{"formula": "orthorhombic Pd8CuAu intermetallic", "sg": "Cmmm, No. 65", "xc": "EAM (force field)", "average volume per atom [Å^3/atom]": 14.7}
{"formula": "orthorhombic InAl4SbAs4", "sg": "Imm2, No. 44", "xc": "GGA-PBEsol", "lowest zone-center optical phonon frequency (negative if imaginary) [cm^-1]": 49.90}